Computed values

At the mBEEF level, a neutral rubidium self-interstitial (Rb(i)) in cubic Rb2SeCl6 (Fm-3m, cubic) (calculated in a cell of 36 atoms) (remark: doubtful: a missing or small moment may come from starting with too little spin, or none) shows a net spin moment of the cell of 0.002 μB and a largest spin moment on one atom of 0.001 μB.
According to r²SCAN, a thin (001)-oriented layer of MgTaGe (thickness: approx. 14 Å, indexing: ordered cell) has a density of states within about 0.2 eV of the Fermi level of 0.542 states/eV per atom.
At the GGA-PBEsol level, an iridium dopant on a cobalt site (Ir(Co)) (site 5 of 7) in trigonal Ru2Co7Cu7 (P3m1, trigonal) (14.3% Ir-doped) shows a lattice constant a of 2.561 Å, a lattice constant c of 32.77 Å, a mean distance from the doped site to its 12 nearest neighbours of 2.609 Å and a change in volume per atom of 2.675 %.
At the HSE06+D3(BJ) level, a sulfur dopant on a tellurium site (S(Te)) (site 3 of 3) in monoclinic HfPt2Se3Te3 (Cm, monoclinic) (sublattice concentration 1/12) (remark: doubtful: the cells may differ in a second way, such as a distortion that only some of them made, so their differences needn't come from the stated change) shows a computed gap between filled and empty levels of 0.142 eV and a computed widest gap near the Fermi level of 0.533 eV.
At the HSE level, Bi substituting for Te in AgCuIn2Se2Te2 (C2) (1 in 8) (remark: doubtful: a hybrid seldom loses a moment, so this one has probably kept a false state from its start) shows a computed widest gap near the Fermi level of 0.241 eV, a computed gap between filled and empty levels of 0.000 eV, a net spin moment of the cell of 0.000 μB and a largest spin moment on one atom of 0.000 μB.
At the GGA-PBEsol level, the (11-20) face of rhombohedral InGa4NAs4 (R3m, rhombohedral) (d_slab = 7.8 Å) shows an ionization potential of 5.11 eV.
According to LDA, CsCl-type RhIn has a density of states within about 0.4 eV of the Fermi level of 0.504 states/eV per atom.
At the HSE level, the (10-10) face of hexagonal Sr2Cu3Al6 (P-62m, hexagonal) (d_slab = 13.4 Å) shows a work function of 2.91 eV.
At the revPBE0 level, a mercury dopant on a zinc site (Hg(Zn)) in monoclinic ZnBF5 (C2/c, monoclinic) (sublattice concentration 1/4) shows a computed widest gap near the Fermi level of 7.093 eV and a computed gap between filled and empty levels of 7.093 eV.
At the MACE-MPA-0 (machine-learned potential) level, a neutral nickel-site vacancy (V(Ni)) (site 2 of 5) in orthorhombic Fe3Co2Pt2Ni5 (Pmm2, orthorhombic) (vs. pure elements, 48 atoms/cell) shows a formation energy of 1.70 eV.
At the GGA-PBEsol level, hexagonal Hf2AlB6 (P6/mmm, hexagonal) shows a volume of 9.3 Å³/atom.
At the HSE level, Fe2Pd4Ni5 (C2/m) (remark: doubtful: the cells may be in different spin or electronic states, so their differences needn't come from the stated change) shows a density of states within about 0.4 eV of the Fermi level of 0.362 states/eV per atom and a spin polarisation near the Fermi level of -38.37 %.
At the PET-MAD-S 1.6 (machine-learned potential) level, rhombohedral Ca6MoWO12 (R-3, rhombohedral) shows a shear modulus (Hill average) of 48.22 GPa, a Young's modulus (Hill average) of 126.8 GPa, an elastic constant C11 of 194.2 GPa, an elastic constant C12 of 72.33 GPa, an elastic constant C13 of 84.19 GPa and an elastic constant C33 of 156.4 GPa.
At the GGA-PBEsol level, a chlorine dopant on a sulfur site (Cl(S)) (next to 1 Cu and 2 Pt) in lisiguangite (CuPtBiS3) (sublattice concentration 1/24) shows a substitution energy of 0.74 eV.
According to GGA-PBEsol, tetragonal Zr4CoAg (P4/mcc, tetragonal) has an elastic constant C44 of 28.48 GPa, a Poisson's ratio (Hill average) of 0.424, a longitudinal speed of sound in a polycrystal of 4.324 km/s, a transverse speed of sound in a polycrystal of 1.575 km/s and an elastic Debye temperature of 198.9 K.
According to PET-OMat-S (machine-learned potential), monoclinic Co2Pt2Ni7 (C2/m, monoclinic) (remark: without LO-TO splitting) has a highest zone-center phonon of 267 cm-1.